Computed values

Calculations on SrWON2 (P1) with r2SCAN meta-GGA (remark: signs depend on the cell's orientation) yield an e31 component of the piezoelectric stress tensor of -2.08 C m⁻², an e32 component of the piezoelectric stress tensor of -1.58 C m⁻², an e33 component of the piezoelectric stress tensor of -3.89 C m⁻², an e34 component of the piezoelectric stress tensor of 0.27 C m⁻², an e35 component of the piezoelectric stress tensor of -0.04 C m⁻² and an e36 component of the piezoelectric stress tensor of -0.05 C m⁻². With r²SCAN + SOC, we obtain for conduction electrons in sodium orthothioborate (C2/c) a thermoelectric power at 600 K and a carrier density of 1e+18 cm⁻³ of -737 μV/K, a thermoelectric power at 600 K and a carrier density of 1e+19 cm⁻³ of -539 μV/K, a thermoelectric power at 600 K and a carrier density of 1e+20 cm⁻³ of -342 μV/K and a thermoelectric power at 600 K and a carrier density of 1e+21 cm⁻³ of -154 μV/K. Calculations on SrIrGa6 (P4/mmm) with PBEsol + SOC yield a plasma frequency along the a axis of 5.4 eV and a c-axis plasma frequency of 4.0 eV. With r2SCAN meta-GGA, we obtain for geikielite (magnesium titanium trioxide) a S11 + S12 at 0 K of 2.37 1/TPa, an elastic compliance S13 at 0 K of -0.74 1/TPa and an elastic compliance S33 at 0 K of 4.09 1/TPa. With r²SCAN + SOC, we obtain for holes in Cu2O (Imma) (remark: The undoped crystal's own electrons and holes change the coefficient by 10 μV/K or more up to 10²⁰ per cm³ at 300 K, up to 10²¹ at 600 K and up to 10²¹ at 900 K, and the second set's often at heavier doping and lower temperature too. Those values, of which some even have their sign reversed, hang on the overlap, and on giving electrons and holes the same relaxation time. r2SCAN can close a real gap. HSE06 gives these bands a gap of 0.80 eV) a maximum S²σ/τ at 300 K of 17 ×10¹⁰ W/(m K² s), a maximum S²σ/τ at 600 K of 41 ×10¹⁰ W/(m K² s) and a maximum S²σ/τ at 900 K of 44 ×10¹⁰ W/(m K² s). Calculations on Sc2HfVO6 (R3) with r²SCAN+U (remark: without LO-TO splitting) yield a highest phonon wavenumber at q = 0 (without LO–TO splitting) of 671 cm^-1. Calculations on LiBeSb (P63mc) (at T = 300 K) with r2SCAN meta-GGA yield a phononic part of the thermal conductivity of 9.4 W/mK, an isotopically pure lattice thermal conductivity of 9.6 W/mK, a polycrystalline lattice thermal conductivity (100 nm grain size) of 6.1 W/mK, a thermal diffusivity of the lattice of 4.5 mm²/s, a C_V of 2.09 MJ/(m³ K) and a heat-capacity-weighted anharmonic linewidth (% of frequency) of 2.2. Calculations on SrSbF5 (Pbcm) with r2SCAN meta-GGA yield an upper limit of the phonon spectrum of 553 cm^-1, a frequency of the uppermost LO branch as q → 0 of 553 cm^-1, a DOS-weighted average phonon frequency ω_av of 231 cm^-1, a Debye temperature from the mean phonon frequency of 443 K, a largest phonon DOS gap of 27 cm^-1 and a zero-point energy of 42.9 meV/atom. With r2SCAN meta-GGA, we obtain for CaNbSi2O7 (C2) (at T = 300 K) an ω at 50% κ_ph accumulation of 81 cm^-1 and an ω at 90% κ_ph accumulation of 326 cm^-1. With r2SCAN meta-GGA, we obtain for Ba2CaB2S6 (C2/m) a root mean square displacement (RMSD) of Ba along the crystallographic a axis at 298 K of 0.103 Å, a u_rms(Ba) along b at 298 K of 0.126 Å, a u_rms,∥c(Ba, 298 K) of 0.129 Å, a root mean square displacement (RMSD) of Ca along the crystallographic a axis at 298 K of 0.104 Å, a u_rms(Ca) along b at 298 K of 0.114 Å and a u_rms,∥c(Ca, 298 K) of 0.117 Å. Calculations on Sr2CaRhO6 (P21/c) with r2SCAN meta-GGA yield a Sr RMS displacement per axis at 298 K of 0.093 Å, a Ca RMS displacement per axis at 298 K of 0.073 Å, a Rh RMS displacement per axis at 298 K of 0.060 Å and an O RMS displacement per axis at 298 K of 0.096 Å. With HSE06 hybrid DFT, we obtain for Sn 3d5/2 core-level photoemission in stannic sulfide (R-3m) a binding energy with respect to the top of the valence band of 482.01 eV. Calculations on TiW3 (Immm) with r2SCAN meta-GGA yield a plasma frequency ω_p of 5.8 eV, a ⟨v_F²⟩^(1/2) of 0.52 ×10⁶ m/s, a Fermi-level density of states g(E_F) summed over spin of 0.76 per eV per atom, a λ_e-ph of 0.37, a transport e-ph coupling strength (λ_tr) of 0.36 and a median phonon energy weighted by α_tr²F(ω)/ω of 21 meV. Calculations on bismuth diselenide (C2/m) with HSE06 + SOC yield an intrinsic electron or hole concentration at 300 K of 1.2e+15 cm⁻³, an intrinsic electron or hole concentration at 600 K of 3.6e+17 cm⁻³ and an intrinsic electron or hole concentration at 900 K of 3.5e+18 cm⁻³. Calculations on ordered Ba0.2Sr0.8Te (I4/mmm) with r²SCAN + SOC yield an intrinsic conductivity per unit relaxation time (σ/τ) at T = 900 K of 0.00013 ×10¹⁸ per Ω m s. With r2SCAN meta-GGA, we obtain for wurtzite gallium monoarsenide (P63mc) (remark: signs depend on the cell's orientation) an e15 component of the piezoelectric stress tensor of 0.07 C m⁻², an e31 component of the piezoelectric stress tensor of 0.09 C m⁻² and an e33 component of the piezoelectric stress tensor of -0.31 C m⁻². Calculations on Sc3OsC4 (C2/m) with HSE06 + SOC yield an intrinsic conductivity per unit relaxation time (σ/τ) at T = 300 K of 130 ×10¹⁸ per Ω m s, an intrinsic conductivity per unit relaxation time (σ/τ) at T = 600 K of 130 ×10¹⁸ per Ω m s and an intrinsic conductivity per unit relaxation time (σ/τ) at T = 900 K of 130 ×10¹⁸ per Ω m s. With r²SCAN+rVV10 and r²SCAN, we obtain for La5InSe8 (I-4) a Fröhlich coupling constant α for electrons of 1.42, a polaronic binding energy of a conduction electron of 32 meV, a polaron effective mass m*_p (electron) of 0.97 m_e, a hole Fröhlich parameter α_h of 1.35, a hole-polaron binding energy E_b of 31 meV and a hole effective mass including the polaron correction of 0.85 m_e. Calculations on BaDy2PdO5 (P4/mbm) with r2SCAN meta-GGA yield a shortest Pd–O bond length of 2.00 Å, a shortest Dy–O bond length of 2.22 Å and a shortest Ba–O bond length of 2.93 Å. Calculations on ordered In0.75Al0.25N (Cm) with r2SCAN meta-GGA yield a largest linear electro-optic coefficient of 3.70 pm/V, a maximum electro-optic figure of merit n³r of 64.9 pm/V and a max. EO figure of merit n³r/ε_r (ε_r parallel to the field) of 5.51 pm/V. Calculations on SrCa4P8 (C2/m) with r2SCAN meta-GGA yield a strontium phonon band centre of 120 cm^-1, a calcium phonon band centre of 172 cm^-1 and a phosphorus phonon band centre of 272 cm^-1. With r2SCAN meta-GGA, we obtain for Tb2O(SeO3)2 (P42/ncm) (at T = 600 K) a size of cubic forces relative to harmonic forces in per cent for classical thermal motion of 20, a four-phonon scattering as a percentage of all scattering of heat-carrying phonons of 10 and a wave-like tunneling share of κ_L in percent of 29. Calculations on La3WO7 (P21/m) with r²SCAN+U and HSE06 yield a frequency of the most intense IR-active phonon of 238 cm^-1, an integrated intensity of the strongest infrared absorption band of 1775 km/mol, a total IR intensity of 12775 km/mol and a highest infrared-active longitudinal optical mode frequency of 695 cm^-1. Calculations on Rb2HgO2 (I4/mmm) with r2SCAN meta-GGA yield a Rb RMS displacement per axis at 298 K of 0.139 Å, a Hg RMS displacement per axis at 298 K of 0.132 Å and an O RMS displacement per axis at 298 K of 0.148 Å.